r2SCAN gives MnNi4Ge6 (I-42m) a net moment of 0.40 μB per atom. HSE06 gives the V_O[0] defect (next to 2 Cd and 4 Mg) in MgCdO2 (magnesium cadmium oxide) (Pmmn) (calculated in a cell of 32 atoms) a mean outward shift of the defect site's first shell of neighbours of 0.007 Å and a largest shift of a host atom of 0.307 Å. HISS gives the (010) face of ScCoP (scandium cobalt phosphide) (Pnma) (thickness t = 9.3 Å) a density of states within about 0.2 eV of the Fermi level of 0.235 states/eV per atom. AM05 predicts that Sc3Au3Zn2Sn intermetallic (Amm2) (remark: doubtful: it includes the strain energy of another functional's geometry) has an energy of mixing from ScAuSn and ScAuZn in the P-62m structure of -37.10 meV/atom. r2SCAN+rVV10 gives Zr2VTe6 (zirconium vanadium telluride) (C2/m) a net moment of 0.19 μB per atom. PBEsol predicts that Sr2Cu intermetallic (I4/mcm) has an elastic constant C33 of 38.03 GPa, an elastic constant C44 of 7.33 GPa, a Poisson's ratio (Hill average) of 0.292, a longitudinal speed of sound in a polycrystal of 3.082 km/s, a transverse speed of sound in a polycrystal of 1.672 km/s and an elastic Debye temperature of 172.2 K. r2SCAN+SOC predicts that the (001) face of Ta2Pd intermetallic (Fmmm) (thickness t = 12.8 Å) has a work function of 4.92 eV. PBEsol gives the (311) face of blue gold (In2Au) (thickness t = 5.9 Å) a density of states within about 0.2 eV of the Fermi level of 0.563 states/eV per atom.